a-InGaZnO4 (cooling rate 3 K/ps), O atom (bonded to 2 In, 1 Ga and 1 Zn; 2.84 Å from the defect) at an O vacancy (charge 0; the missing O was bonded to 3 In and 1 Zn; nearest metals Zn at 1.7 Å, In at 1.8 Å, In at 2.6 Å, In at 3.1 Å and In at 3.3 Å) by LAK on r2SCAN geometries (remark: such values missed their lab check; a learned potential made the glass) → oxygen-17 quadrupolar coupling C_Q -2.94 MHz
amorphous In-Ga-Zn oxide (In:Ga:Zn = 3:2:1), O atom (neighbours In at 2.19 Å (which has 6 O), In at 2.19 Å (5 O), In at 2.23 Å (5 O), In at 2.50 Å (6 O), In at 2.54 Å (5 O); 2.64 Å from the defect) at interstitial H (charge -1; as H on metal; nearest metals In at 1.7 Å, In at 2.0 Å, Ga at 2.6 Å, Ga at 2.7 Å and Ga at 3.5 Å) by HSE06 on r2SCAN geometries (remark: such values missed their lab check; a learned potential made the glass; usually not the lowest form at this charge) → oxygen-17 quadrupolar coupling C_Q 2.95 MHz, quadrupolar asymmetry 0.18
amorphous InGaZnO_x (In/Ga/Zn molar ratio 1/3/6), O atom (bonded to 1 Ga and 3 Zn at 1.92 to 2.11 Å), defect-free, quenched sample 2 by r²SCAN (remark: such values missed their lab check; a learned potential made the glass) → oxygen-17 quadrupolar coupling C_Q 3.43 MHz, quadrupolar asymmetry 0.74
amorphous InGaZnO_x (In/Ga/Zn molar ratio 4/2/3), O atom (neighbours Zn at 2.09 Å (which has 4 O), In at 2.16 Å (5 O), In at 2.17 Å (6 O), In at 2.22 Å (5 O); 2.58 Å from the defect) at an O vacancy holding one H (charge +1; as H on metal; the missing O was bonded to 3 In and 1 Zn; nearest metals In at 2.1 Å, In at 2.3 Å, Zn at 2.4 Å, In at 2.7 Å and Zn at 3.1 Å) by r²SCAN (remark: such values missed their lab check; a learned potential made the glass) → oxygen-17 quadrupolar coupling C_Q -2.42 MHz, quadrupolar asymmetry 0.71
Ga2O3 with an amorphous structure, O atom (bonded to 3 Ga at 1.86 to 1.93 Å), defect-free, quenched sample 4 by HSE06 on r2SCAN geometries (remark: such values missed their lab check; a learned potential made the glass) → oxygen-17 quadrupolar coupling C_Q 5.94 MHz
amorphous In-Zn oxide (In:Zn = 1:3), O atom (bonded to 4 Zn at 1.91 to 2.00 Å), defect-free, quenched sample 1 by LAK on r2SCAN geometries (remark: such values missed their lab check; a learned potential made the glass) → oxygen-17 quadrupolar coupling C_Q 1.88 MHz
amorphous InGaZnO_x (In/Ga/Zn molar ratio 5/1/3), O atom (bonded to 2 In and 2 Zn; 3.97 Å from the defect) at interstitial H (charge +1; as a hydroxyl; nearest metals Ga at 2.4 Å, Zn at 2.5 Å, Zn at 2.6 Å, Zn at 3.1 Å and Ga at 3.2 Å) by LAK on r2SCAN geometries (remark: such values missed their lab check; a learned potential made the glass; includes a lasting rearrangement of the glass) → oxygen-17 quadrupolar coupling C_Q 1.69 MHz
amorphous InGaZnO_x (In/Ga/Zn molar ratio 2/1/1), O atom (bonded to 2 In and 1 Zn; 3.75 Å from the defect) at an O vacancy (charge 0; the missing O was bonded to 2 In and 2 Zn; nearest metals Zn at 1.6 Å, Zn at 1.9 Å, In at 2.1 Å, In at 2.5 Å and Ga at 3.4 Å) by LAK on r2SCAN geometries (remark: such values missed their lab check; a learned potential made the glass) → oxygen-17 quadrupolar coupling C_Q 1.77 MHz
amorphous In-Ga-Zn oxide (In:Ga:Zn = 1:3:2), O atom (bonded to 1 In and 2 Ga; 3.63 Å from the defect) at an O vacancy (charge +2; the missing O was bonded to 3 Ga; nearest metals Ga at 1.9 Å, Ga at 1.9 Å, Ga at 2.4 Å, Zn at 2.7 Å and Zn at 3.1 Å) by r²SCAN (remark: such values missed their lab check; a learned potential made the glass) → oxygen-17 quadrupolar coupling C_Q 4.23 MHz, quadrupolar asymmetry 0.73
amorphous InGaZnO_x (In/Ga/Zn molar ratio 2/2/1), O atom (bonded to 1 Ga and 2 Zn; to 1 Ga and 3 Zn without the defect; 1.49 Å from the defect) at interstitial H (charge +1; as a hydroxyl; nearest metals Ga at 2.3 Å, Ga at 2.3 Å, Zn at 2.4 Å, Zn at 2.5 Å and In at 2.6 Å) by r²SCAN (remark: such values missed their lab check; a learned potential made the glass; includes a lasting rearrangement of the glass; the sign means little, as η is near 1) → oxygen-17 quadrupolar coupling C_Q -3.42 MHz, quadrupolar asymmetry 0.93
amorphous In-Ga-Zn oxide (In:Ga:Zn = 3:1:2), O atom (bonded to 2 In and 2 Zn; 2.63 Å from the defect) at an O vacancy (charge 0; the missing O was bonded to 2 In, 1 Ga and 1 Zn; nearest metals Ga at 1.5 Å, In at 1.9 Å, Zn at 2.0 Å, In at 2.6 Å and Ga at 3.0 Å) by HSE06 on r2SCAN geometries (remark: such values missed their lab check; a learned potential made the glass) → oxygen-17 quadrupolar coupling C_Q 3.02 MHz
amorphous indium gallium oxide with an atomic In:Ga ratio of 3:1, O atom (bonded to 2 In and 1 Ga; 3.88 Å from the defect) at interstitial H (charge -1; as a hydroxyl; nearest metals In at 2.6 Å, In at 2.7 Å, In at 2.8 Å, In at 2.9 Å and In at 3.1 Å) by LAK on r2SCAN geometries (remark: such values missed their lab check; a learned potential made the glass; it may ionize in a larger cell; metals trap two of the electrons, and in HSE06 such forms are almost never as stable as charge +1) → oxygen-17 quadrupolar coupling C_Q 5.07 MHz
amorphous InGaZnO_x (In/Ga/Zn molar ratio 4/1/1), O atom (bonded to 3 In and 1 Ga; to 2 In, 1 Ga and 1 Zn without the defect; 3.82 Å from the defect) at an O vacancy (charge 0; the missing O was bonded to 2 In and 1 Ga; nearest metals In at 1.6 Å, In at 1.8 Å, Ga at 2.8 Å, In at 3.2 Å and In at 3.9 Å) by LAK on r2SCAN geometries (remark: such values missed their lab check; a learned potential made the glass; includes a lasting rearrangement of the glass) → oxygen-17 quadrupolar coupling C_Q 2.36 MHz
In2O3 with an amorphous structure, O atom (bonded to 4 In; 2.93 Å from the defect) at an O vacancy holding one H (charge -1; as H on metal; the missing O was bonded to 3 In; nearest metals In at 1.8 Å, In at 1.9 Å, In at 2.2 Å, In at 3.5 Å and In at 3.5 Å) by r²SCAN (remark: such values missed their lab check; a learned potential made the glass; it may ionize in a larger cell; metals trap two of the electrons, and in HSE06 such forms are almost never as stable as charge +1) → oxygen-17 quadrupolar coupling C_Q -1.04 MHz, quadrupolar asymmetry 0.60
amorphous indium zinc oxide with an atomic In:Zn ratio of 1:5, O atom (bonded to 1 In and 3 Zn; 3.06 Å from the defect) at interstitial H (charge +1; as a hydroxyl; nearest metals Zn at 2.5 Å, Zn at 2.5 Å, Zn at 2.6 Å, Zn at 2.7 Å and Zn at 2.8 Å) by HSE06 on r2SCAN geometries (remark: such values missed their lab check; a learned potential made the glass; includes a lasting rearrangement of the glass; the sign means little, as η is near 1) → oxygen-17 quadrupolar coupling C_Q 3.25 MHz
amorphous In-Ga-Zn oxide (In:Ga:Zn = 1:2:1), O atom (bonded to 1 In, 2 Ga and 1 Zn; 3.13 Å from the defect) at an O vacancy (charge 0; the missing O was bonded to 1 In, 2 Ga and 1 Zn; nearest metals Ga at 1.6 Å, In at 1.7 Å, Ga at 2.5 Å, Zn at 2.6 Å and In at 3.8 Å) by LAK on r2SCAN geometries (remark: such values missed their lab check; a learned potential made the glass) → oxygen-17 quadrupolar coupling C_Q 1.83 MHz
amorphous InGaZnO_x (In/Ga/Zn molar ratio 5/1/6), O atom (bonded to 2 In and 2 Zn; 3.75 Å from the defect) at an O vacancy (charge 0; the missing O was bonded to 1 In, 1 Ga and 2 Zn; nearest metals Ga at 1.5 Å, In at 2.0 Å, Zn at 2.1 Å, Zn at 2.8 Å and Zn at 2.9 Å) by r²SCAN (remark: such values missed their lab check; a learned potential made the glass) → oxygen-17 quadrupolar coupling C_Q -2.49 MHz, quadrupolar asymmetry 0.39
amorphous InGaZnO_x (In/Ga/Zn molar ratio 2/3/1), O atom (bonded to 3 Ga; 2.87 Å from the defect) at interstitial H (charge -1; as H on metal; nearest metals Ga at 1.5 Å, Ga at 1.9 Å, Ga at 3.1 Å, Ga at 3.6 Å and In at 3.8 Å) by HSE06 on r2SCAN geometries (remark: such values missed their lab check; a learned potential made the glass; usually not the lowest form at this charge; includes a lasting rearrangement of the glass) → oxygen-17 quadrupolar coupling C_Q 5.61 MHz
amorphous InGaZnO_x (In/Ga/Zn molar ratio 2/1/2), O atom (bonded to 3 In and 1 Zn at 2.03 to 2.27 Å), defect-free, quenched sample 4 by LAK on r2SCAN geometries (remark: such values missed their lab check; a learned potential made the glass) → oxygen-17 quadrupolar coupling C_Q -2.95 MHz
amorphous InGaZnO_x (In/Ga/Zn molar ratio 3/1/1), O atom (bonded to 3 In and 1 Ga; 3.35 Å from the defect) at an O vacancy (charge 0; the missing O was bonded to 2 In and 1 Zn; nearest metals In at 1.7 Å, Zn at 1.8 Å, In at 1.9 Å, In at 3.3 Å and Zn at 3.3 Å) by LAK on r2SCAN geometries (remark: such values missed their lab check; a learned potential made the glass; it may ionize in a larger cell; includes a lasting rearrangement of the glass; the sign means little, as η is near 1) → oxygen-17 quadrupolar coupling C_Q -0.72 MHz
amorphous InGaZnO_x (In/Ga/Zn molar ratio 1/1/4), O atom (bonded to 2 In and 2 Zn; 3.09 Å from the defect) at interstitial H (charge -1; as a hydroxyl; nearest metals Zn at 2.3 Å, In at 2.6 Å, Ga at 2.7 Å, In at 2.8 Å and Ga at 2.8 Å) by r²SCAN (remark: such values missed their lab check; a learned potential made the glass; it may ionize in a larger cell; metals trap two of the electrons, and in HSE06 such forms are almost never as stable as charge +1) → oxygen-17 quadrupolar coupling C_Q 2.19 MHz, quadrupolar asymmetry 0.24
amorphous InGaZnO_x (In/Ga/Zn molar ratio 1/4/1), O atom (of a hydroxyl; neighbours Ga at 1.86 Å (which has 4 O), In at 2.11 Å (5 O); H at 0.994 Å; 0.99 Å from the defect) at interstitial H (charge -1; as a hydroxyl; nearest metals Ga at 2.4 Å, In at 2.4 Å, Ga at 2.6 Å, Ga at 2.7 Å and Ga at 3.3 Å) by r²SCAN (remark: such values missed their lab check; a learned potential made the glass; metals trap two of the electrons, and in HSE06 such forms are almost never as stable as charge +1; includes a lasting rearrangement of the glass) → oxygen-17 quadrupolar coupling C_Q 5.83 MHz, quadrupolar asymmetry 0.54
amorphous indium gallium oxide with an atomic In:Ga ratio of 2:1, O atom (neighbours Ga at 1.91 Å (which has 4 O), Ga at 1.97 Å (5 O), In at 2.23 Å (5 O), In at 2.26 Å (5 O); 2.9 Å from the defect) at an O vacancy (charge +2; the missing O was bonded to 2 In and 1 Ga; nearest metals Ga at 1.8 Å, In at 2.5 Å, In at 2.6 Å, In at 2.9 Å and In at 3.4 Å) by LAK on r2SCAN geometries (remark: such values missed their lab check; a learned potential made the glass; includes a lasting rearrangement of the glass) → oxygen-17 quadrupolar coupling C_Q -2.98 MHz, quadrupolar asymmetry 0.20
amorphous InGaZnO_x (In/Ga/Zn molar ratio 1/1/2), O atom (bonded to 2 In, 1 Ga and 1 Zn; 2.87 Å from the defect) at interstitial H (charge -1; as a hydroxyl; nearest metals Ga at 2.3 Å, Zn at 2.4 Å, Zn at 2.5 Å, Zn at 2.5 Å and In at 3.1 Å) by r²SCAN (remark: such values missed their lab check; a learned potential made the glass; it may ionize in a larger cell; metals trap two of the electrons, and in HSE06 such forms are almost never as stable as charge +1) → oxygen-17 quadrupolar coupling C_Q 1.59 MHz, quadrupolar asymmetry 0.47
amorphous indium zinc oxide with an atomic In:Zn ratio of 1:1, O atom (bonded to 4 In; 3.81 Å from the defect) at interstitial H (charge +1; as a hydroxyl; nearest metals In at 2.6 Å, Zn at 2.6 Å, In at 2.7 Å, In at 2.9 Å and In at 3.0 Å) by r²SCAN (remark: such values missed their lab check; a learned potential made the glass; includes a lasting rearrangement of the glass) → oxygen-17 quadrupolar coupling C_Q 2.49 MHz, quadrupolar asymmetry 0.83
amorphous In-Ga oxide (In:Ga = 1:1), O atom (bonded to 2 In and 2 Ga; 3.09 Å from the defect) at interstitial H (charge -1; as H on metal; nearest metals In at 1.9 Å, In at 2.0 Å, Ga at 2.6 Å, In at 2.9 Å and Ga at 3.4 Å) by r²SCAN (remark: such values missed their lab check; a learned potential made the glass; usually not the lowest form at this charge; includes a lasting rearrangement of the glass) → oxygen-17 quadrupolar coupling C_Q 2.32 MHz, quadrupolar asymmetry 0.32
amorphous gallium zinc oxide with an atomic Ga:Zn ratio of 1:5, O atom (bonded to 4 Zn; 3.17 Å from the defect) at interstitial H (charge -1; as a hydroxyl; nearest metals Zn at 2.4 Å, Zn at 2.4 Å, Zn at 2.6 Å, Zn at 2.6 Å and Zn at 3.3 Å) by HSE06 on r2SCAN geometries (remark: such values missed their lab check; a learned potential made the glass; it may ionize in a larger cell; metals trap two of the electrons, and in HSE06 such forms are almost never as stable as charge +1; includes a lasting rearrangement of the glass) → oxygen-17 quadrupolar coupling C_Q 2.92 MHz
amorphous InGaZnO_x (In/Ga/Zn molar ratio 10/1/1), O atom (bonded to 4 In; 3.57 Å from the defect) at an O vacancy (charge +2; the missing O was bonded to 4 In; nearest metals In at 2.3 Å, In at 2.4 Å, In at 2.4 Å, In at 2.8 Å and In at 3.4 Å) by HSE06 on r2SCAN geometries (remark: such values missed their lab check; a learned potential made the glass) → oxygen-17 quadrupolar coupling C_Q 1.98 MHz
amorphous In-Zn oxide (In:Zn = 5:1), O atom (bonded to 3 In at 2.07 to 2.22 Å), defect-free, quenched sample 2 by r²SCAN (remark: such values missed their lab check; a learned potential made the glass) → oxygen-17 quadrupolar coupling C_Q 4.18 MHz, quadrupolar asymmetry 0.20
amorphous gallium zinc oxide with an atomic Ga:Zn ratio of 5:1, O atom (bonded to 2 Ga and 1 Zn; 3.11 Å from the defect) at interstitial H (charge -1; as H on metal; nearest metals Zn at 1.7 Å, Ga at 1.7 Å, Zn at 3.1 Å, Ga at 3.2 Å and Zn at 3.2 Å) by HSE06 on r2SCAN geometries (remark: such values missed their lab check; a learned potential made the glass; usually not the lowest form at this charge; includes a lasting rearrangement of the glass) → oxygen-17 quadrupolar coupling C_Q 4.94 MHz
amorphous indium zinc oxide with an atomic In:Zn ratio of 2:1, O atom (bonded to 4 In; 3.16 Å from the defect) at an O vacancy holding one H (charge +1; as H on metal; the missing O was bonded to 3 In; nearest metals In at 2.0 Å, In at 2.1 Å, In at 2.8 Å, In at 3.3 Å and In at 3.7 Å) by LAK on r2SCAN geometries (remark: such values missed their lab check; a learned potential made the glass) → oxygen-17 quadrupolar coupling C_Q -1.99 MHz